First-principles data

bare W(110) versus amorphous SiO2 with 4.1 OH per nm², initial uptake of HfCl4 after the inhibitor dichlorodimethylsilane (100 Pa; a layer with a one-molecule gap in each cell wherever it stays), precursor at 10 Pa by transition-state theory on r²SCAN+rVV10 (no better than guessing on published processes) (remark: this method missed its lab check on sticking probabilities; first steps on ideal surfaces, not a film's selectivity; one patch of a glass that a learned potential made; the slab has a lower form; this approach missed its lab check on selectivity; uptake on W(110) may be too high) -> log10 of the uptake rate on W(110) over that on SiO2 (150 °C) 0.0, log10 of the uptake rate on W(110) over that on SiO2 (250 °C) 0.0, log10 of the uptake rate on W(110) over that on SiO2 (350 °C) 0.0